amorphous InGaZnO4 of low density (5.53 g/cm³), Zn atom (bonded to 4 O; 4.00 Å from the defect) at an O vacancy (charge 0; the missing O was bonded to 2 In and 1 Ga; nearest metals Ga at 1.2 Å, In at 1.8 Å, In at 2.6 Å, Ga at 3.3 Å and Zn at 3.6 Å) | r2SCAN (remark: not checked against measurements; a learned potential made the glass; with the core hole its sign may differ) | initial-state Zn 1s binding-energy shift (relative to its element's mean in the defect-free film) -0.09 eV | initial-state Zn 1s binding-energy shift (relative to the same atom without the defect) 0.07 eV
rutile-type TiO<sub>2</sub>, (101) film clamped to the lattice of SnO2, space group Pc, the ideal rutile cell's axes | r2SCAN+rVV10 (remark: not checked against measurements; undoped rutile TiO2 comes out much too soft) | mean polar displacement of Ti along a 0.140 Å | mean polar displacement of Ti along b 0.000 Å | mean polar displacement of Ti along c 0.092 Å
a-Ga-Zn-O (cation ratio Ga:Zn = 1:1), Zn atom (bonded to 4 O; 2.59 Å from the defect) at interstitial H (charge -1; as a hydroxyl; nearest metals Zn at 2.5 Å, Ga at 2.6 Å, Zn at 2.6 Å, Zn at 2.6 Å and Zn at 2.6 Å) | LAK on r2SCAN geometries (remark: such values missed their lab check; a learned potential made the glass; it may ionize in a larger cell; metals trap two of the electrons, and in HSE06 such forms are almost never as stable as charge +1; includes a lasting rearrangement of the glass) | quadrupole coupling C_Q of ⁶⁷Zn -25.1 MHz
amorphous In-Ga-Zn oxide (In:Ga:Zn = 1:2:1), Ga atom (neighbours O at 1.86, 1.94, 1.97 and 2.14 Å; H at 1.61 Å; nearest metal Ga at 2.94 Å; 1.61 Å from the defect) at an O vacancy holding one H (charge +1; as H on metal; the missing O was bonded to 3 Ga; nearest metals Ga at 1.9 Å, Ga at 2.3 Å, Ga at 2.3 Å, Zn at 2.5 Å and Ga at 3.4 Å) | r2SCAN ΔSCF (remark: not checked against measurements; a learned potential made the glass; without the cell's charged background, about 0.2 eV higher per unit of positive charge) | core-level Ga 2p binding-energy shift (relative to its element's mean in the defect-free film) -0.33 eV
CH<sub>2</sub>CHCH on Si-terminated MnP-type RhSi(011), axes b < a < c | rev-vdW-DF2 | shortest bond from adsorbate C to surface Si 1.88 Å | shortest bond from adsorbate C to surface Rh 2.31 Å | C-H bond length within the adsorbate 1.10 Å | longest C-C bond length within the adsorbate 1.50 Å
gaseous Cu(C5Me5) | PBE0-D3(BJ) | dipole moment 1.75 D | HOMO energy -4.95 eV | calculated HOMO-LUMO gap 2.93 eV | zero-point energy 578.9 kJ/mol | standard entropy at 298 K 466 J/(mol K) | harmonic wavenumber of the strongest infrared band 3023 cm-1
gas-phase ion-pair formation e⁻ + BiPh → Bi⁺ + Ph⁻ + e⁻ | ωB97M-V//ωB97X-D3(BJ) (remark: not checked against measurements; an atom's spin-orbit lowering may be too small) | thermochemical threshold energy at 0 K 8.42 eV
bare amorphous HfO2, etch step CF4(g) → CF3 (on 1 O) + F (on 1 Hf) (CF4 breaking its C-F bond), 1.19 nm² cell | r2SCAN+rVV10 (remark: not checked against measurements; one patch of a glass that a learned potential made) | adsorption energy before reaction (negative if bound) -0.50 eV | reaction energy (from the separated reactants to the product) -2.18 eV
α-cristobalite SiO<sub>2</sub>(101) with surface densities of 2.4 × 10^14 cm⁻² OSiMe3 and 2.4 × 10^14 cm⁻² OH, etch step (*O)Si(CH3)3 + HI(g) → (*O)SiI(CH3)2 + CH4(g) (HI replacing CH3), periodic surface cell, 1.63 nm² in area | transition-state theory on r2SCAN+rVV10 (remark: this method missed its lab check on barriers) | log10 of the rate of crossing the barrier in s⁻¹ (from the gas at 1 Torr, per free site, 25 °C) -19.3 | log10 of the rate of crossing the barrier in s⁻¹ (from the gas at 1 Torr, per free site, 250 °C) -10.2 | log10 of the rate of crossing the barrier in s⁻¹ (from the gas at 1 Torr, per free site, 600 °C) -5.4 | log10 of the rate constant of crossing the barrier in s⁻¹ (from the adsorbed state, 25 °C) -12.0 | log10 of the rate constant of crossing the barrier in s⁻¹ (from the adsorbed state, 250 °C) -2.1
amorphous In-Ga-Zn-O (In:Ga:Zn = 4:1:1), O atom (bonded to 4 In at 2.08 to 2.52 Å), sample 2, generated by quenching, no defect introduced | LAK on r2SCAN geometries (remark: such values missed their lab check; a learned potential made the glass) | quadrupole coupling C_Q of ¹⁷O 2.96 MHz
iPrOH adsorbed on bare β-Ga2O3(010), undissociated, 0.73 molecules/nm² | RPBE-D3//r2SCAN+rVV10 (remark: the surface is metastable, as it has a lower form) | adsorption energy (negative if bound) -1.67 eV
amorphous In-Ga-Zn-O (In:Ga:Zn = 1:3:6), O atom (bonded to 3 Zn; 3.04 Å from the defect) at interstitial H (charge -1; as a hydroxyl; nearest metals Ga at 2.3 Å, Zn at 2.4 Å, Zn at 2.7 Å, Zn at 2.8 Å and In at 3.0 Å) | r2SCAN (remark: such values missed their lab check; a learned potential made the glass; metals trap two of the electrons, and in HSE06 such forms are almost never as stable as charge +1) | quadrupole coupling C_Q of ¹⁷O 4.89 MHz | field-gradient asymmetry η 0.48